Computed values

gaseous ZrCl(OMe)3, name: chlorotrimethoxozirconium by ωB97M-V//ωB97X-D3(BJ) => O 2p share of the orbital emptied by vertical ionization 78 %, H 1s share of the orbital emptied by vertical ionization 14 %, C 2p share of the orbital emptied by vertical ionization 6 %, root-mean-square radius of the orbital emptied by vertical ionization 2.5 Å
gaseous Si(O)H(OH), name: hydrido(hydroxo)oxosilicon by ωB97M-V//ωB97X-D3(BJ) => O 2p share of the orbital emptied by vertical ionization 89 %, H 1s share of the orbital emptied by vertical ionization 5 %, Si 3p share of the orbital emptied by vertical ionization 4 %, root-mean-square radius of the orbital emptied by vertical ionization 1.2 Å
gaseous BrO2, name: bromine dioxide by ωB97M-V//ωB97X-D3(BJ) (remark: spin-contaminated) => O 2p share of the orbital emptied by vertical ionization 70 %, Br 4p share of the orbital emptied by vertical ionization 28 %, root-mean-square radius of the orbital emptied by vertical ionization 1.4 Å
gaseous MoO2Cl(OH), name: chloro(hydroxo)dioxomolybdenum by ωB97M-V//ωB97X-D3(BJ) => O 2p share of the orbital emptied by vertical ionization 96 %, root-mean-square radius of the orbital emptied by vertical ionization 1.6 Å